Computed values

Calculations on a ZnS(110) (F-43m)/RbLaO₂(10-14) (R-3m) heterostructure with r2SCAN+rVV10 with HSE06 band edges yield a valence offset (film less substrate) of -0.122 eV and a conduction offset (film less substrate) of -1.46 eV.

Calculations on a ZrO₂(11-1) (P2₁/c)/Ag₃PS₄(100) (Pmn2₁) heterostructure with r2SCAN+rVV10 with HSE06 band edges yield a valence offset (film less substrate) of -1.26 eV and a conduction offset (film less substrate) of 1.64 eV.

Calculations on P4/nmm BaHI(001) on Ia-3 Sc2O3(110), fit 2 with r2SCAN+rVV10 with HSE06 band edges yield a valence offset (film less substrate) of 1.29 eV and a conduction offset (film less substrate) of -0.901 eV.

Calculations on a LiI(100) (Fm-3m)/ThNiSn(100) (F-43m) heterostructure with r2SCAN+rVV10 with HSE06 band edges yield a valence offset (film less substrate) of -2.52 eV and a conduction offset (film less substrate) of 2.21 eV.

With r2SCAN+rVV10 with HSE06 band edges, we obtain for a BaCO₃(101) (Pnma)/ZnO(11-20) (P6₃mc) heterostructure, fit 2 a valence offset (film less substrate) of -0.452 eV and a conduction offset (film less substrate) of 3.29 eV.

Calculations on a RbSmO₂(10-14) (R-3m)/CuGaSe₂(110) (I-42d) heterostructure with r2SCAN+rVV10 with HSE06 band edges (remark: 4f levels left out) yield a valence offset (film less substrate) of -1.36 eV and a conduction offset (film less substrate) of 2.16 eV.

Calculations on a SrTiO₃(100) (Pm-3m)/ScNiSb(100) (F-43m) heterostructure with r2SCAN+rVV10 with HSE06 band edges yield a valence offset (film less substrate) of -3.29 eV and a conduction offset (film less substrate) of -0.312 eV.

With r2SCAN+rVV10 with HSE06 band edges, we obtain for a TmOI(001) (P4/nmm)/KH(100) (Fm-3m) heterostructure (remark: 4f levels left out) a valence offset (film less substrate) of -2.25 eV and a conduction offset (film less substrate) of -2.74 eV.